First-principles data

| compound | functional | reaction enthalpy at 298 K [eV] |
|---|---|---|
| reaction MoCp2Cl2(g) + CH3OH(g) → Mo(s) + 2 CpH(g) + CO(g) + 2 HCl(g) | CCSD(T) with measured sublimation enthalpies | 1.74 |